* Sr3Mn2FeO9 in #156, rubidium replacing strontium (RbSr) (site 2 of 3), 1 out of 9: r2SCAN-L average DOS within approximately ±0.4 eV of the Fermi level 0.224 states/eV per atom, electron spin polarization in an energy window around E_F 28.72 %, M_tot per cell 11 μB, largest atomic spin magnetic moment 2.833 μB
* Co7Cu3 in #156, lithium replacing copper (LiCu) (site 1 of 3), with 16.7% lithium: vdW-DF-cx average DOS within approximately ±0.4 eV of the Fermi level 0.876 states/eV per atom, electron spin polarization in an energy window around E_F -46.99 %, M_tot per cell 21.51 μB, largest atomic spin magnetic moment 1.557 μB